[DD-r²SCANH with spin-orbit coupling] TlF (Pmmn): computed band gap = 3.19 eV